{"formula": "Ga5Al2As6Sb", "sg": "Cm, No. 8", "case": "neutral Sb-on-As antisite (site 6 of 6), 42-atom cell", "xc": "HSE06 hybrid DFT", "average displacement of first-nearest-neighbor atoms away from the defect site [angstrom]": 0.127, "largest displacement of a host atom [angstrom]": 0.130}